With r²SCAN+rVV10, we obtain for the reaction In-O + HCl → In-Cl + H-O of one molecule with one In-O bond in amorphous-phase In2O3 (at a 2.27 Å In–O bond taken as representative, attacked In coordinated to 5 O, leaving O to 4 In at angles of 89°, 92° and 115° to the bond, FS) (remark: a learned potential made the glass; other bonds change too; the molecule falls apart with no barrier) a Bader charge on In at the site of attack of 1.89 e, an AIM charge on the departing oxygen atom of -1.30 e, an AIM charge on the chlorine atom from the reactant molecule of -0.67 e and a net Bader charge on the transferring H of 0.61 e.